First-principles data

With r2SCAN+rVV10, we obtain for Au₂Hg (1 0 1) in Immm, No. 71 a workfunction of 4.9 eV. With hybrid DFT (HSE06), we obtain for IrBO₃ in P6₃/m, No. 176 a magnetization M of 0.0 μB/atom. Calculations on In3As2P in Imm2 (wavelength: 850, thickness: 1500, diameter: 30, bias: 3, gap: HSE06, bands: hse06) with HSE06, with r2SCAN's spin-orbit correction yield a calculated photodiode band gap of 0.65 eV. With a fit to the RPA's screening (on r2SCAN's bands), we obtain for CaAl₂O₄ in P2₁/m, No. 11 a screening parameter μ of 1.48 Å⁻¹. Calculations on LiGaWMo₂O₈ in Cmc2₁, No. 36 (gap: HSE06, wavelength: 633, thickness: 500) with r2SCAN with independent particles and HSE06's gap, at long wavelengths yield a zero-frequency IPA refractive index n(0) of 2.58 and a long-wavelength birefringence in the independent-particle approximation of 0.621. With r2SCAN+rVV10, we obtain for AlRhSe₃ in R3m, No. 160 an average volume per atom of 22 A^3/atom. With Boltzmann equation in r2SCAN+U, we obtain for scheelite-type PbMoO₄ (temperature: 300) a r2SCAN+U BTE lattice thermal conductivity κ_lat at 300 K, averaged over x, y and z of 1.33 W/(m·K), a minimum over directions of the lattice thermal conductivity κ_l at 300 K from Boltzmann transport using r2SCAN with a Hubbard U correction of 1.19 W/(m·K), a κ_lat anisotropy ratio (max/min) at 300 K from BTE calculations using r2SCAN with a Hubbard U correction of 1.18, a mean fractional linewidth ⟨Γ/ω⟩ at T = 300 K from the r2SCAN+U phonon Boltzmann equation of 4.62 % and a κ_C/(κ_P + κ_C) at T = 300 K (r2SCAN+U phonon BTE) of 24.96 %. In experiments on PbMoO4 (I41/a), the thermal conductivity is 1.5 W/(m K) (scheelite, single crystal, 298 K). With r2SCAN+rVV10, we obtain for MgCdZnAs2 in P21/m a mass density of 5.73 g cm⁻³, an energy relative to competing phases of 26 meV/atom and a cohesion energy of 2.56 eV atom⁻¹.